According to PBEsol on rescaled r²SCAN geometries, a free-standing (112) slab, 1.83 nm thick, of tetragonal diplatinum silicide (Pt₂Si) [I4/mmm, tetragonal] (9 atomic layers thick, [11̄0] transport direction, T = 300 K) (remark: not checked against measurements) has a G_ball/W (ΔEF = -0.2 eV) of 8.14 G₀/nm, a G_ball/W (ΔEF = -0.1 eV) of 8.21 G₀/nm, a G_ball/W (ΔEF = +0.1 eV) of 8.81 G₀/nm and a G_ball/W (ΔEF = +0.2 eV) of 9.48 G₀/nm.